Q: What does DD-PBE0 on HSE06 geometries give for a defect pair of an O self-interstitial and a H interstitial defect in monoclinic ZrO2 (space group P2_1/c) (charge 0, spin 1/2, about C1 symmetry, nucleus: Zr with 7 O at 2.04 to 2.30 Å, 2.22 Å from the atom with the most spin) (remark: this charge is never the stable one)?
A: The quadrupole coupling eQVzz/h of ⁹¹Zr is -35.0 MHz and the net spin on the atom (in its Voronoi cell) is -0.011 electrons.